Computed values

orthorhombic CaAu₇Ga₂Sn₂ (Cmmm)
functional: r²SCAN
bare plasma frequency ωpl: 5.04 eV
RMS Fermi velocity: 8.19 ×10⁵ m/s
ρ0λ product: 16.9 ×10⁻¹⁶ Ω m²
smallest intraband plasma frequency: 4.70 eV
largest principal value of ωp: 5.24 eV
ρλ along the most favorable axis: 15.9 ×10⁻¹⁶ Ω m²